Sc$_{4}$GeBiTe$_{2}$ (P2/m, #10) was studied in DFT (r2SCAN), where its unit-cell parameter a equals 7.168 Å, its b-axis lattice constant equals 4.106 Å, its c-axis length equals 7.171 Å, its density equals 5.971 g cm⁻³, its mean distance to the closest neighbouring atom equals 2.833 Å and its angle between the a and c axes of the conventional cell equals 109.2 degrees.